First-principles data

Compound; Symmetry; Method; Energy of mixing from Ga5AlN6 and In5AlN6 in the P31m structure [meV/atom]; Hole mass (harmonic mean over directions) [m_e]
monoclinic AlGaIn₄N₆; Cm; GGA-PBEsol; -2.197; 0.254